Simulation summary

crystal  symmetry  case  method  remark  result
Sr2AlTaO6  C2/m  Mg substituting for Al, 1 in 4  PET-OMat-S (machine-learned potential)  -  ΔE_sub 2.22 eV
zinc-blende Si0.5Ge0.5  -  -  HSEsol  -  calculated minimum direct energy gap 2.119 eV
(010) MgSnO2 surface  No. 11  5.3 Å film  DFT-r2SCAN  -  electron affinity χ 2.94 eV
SnC  No. 119  under -1.5% of biaxial strain in the (001) plane  HSE06@PBE  -  calculated largest gap near E_F 1.620 eV; calculated energy separation between the highest filled and lowest empty states 1.620 eV
(0001) hcp Al surface  -  11.7 Å film  MS2  doubtful  near-Fermi-level density of states (DOS, window half-width ≈ 0.2 eV) 0.408 states/eV per atom
TaNSe  P21/c  (010) surface, 8.6 Å film  DFT-PBEsol  doubtful: the gap is so narrow that the bands may be crossed or inverted  calculated band gap 0.08 eV
B3P2N  No. 36  -  HSE06@PBE  -  calculated largest gap near E_F 2.556 eV; calculated energy separation between the highest filled and lowest empty states 2.556 eV
HfSnS4  No. 156  neutral Sn vacancy (V_Sn), 24-atom cell, from the pure elements  MACE-MPA-0+D3(BJ) (machine-learned potential)  -  defect formation enthalpy ΔH_f 4.14 eV